DFT results

α-quartz GeO2 [P3121], P on Ge's site, in its lowest form at each charge by DFT-r2SCAN (remark: not checked against measurements) => minimum eigenvalue of the elastic dipole tensor P(q = +1), electron chemical potential at the VBM (positive for a defect that expands the host) -3.7 eV, intermediate principal value of the elastic dipole tensor (positive = expansive) for charge state +1, Fermi level at the VBM -2.5 eV, maximum principal elastic dipole, charge +1, EF − E_VBM = 0 (positive for expansion) -1.6 eV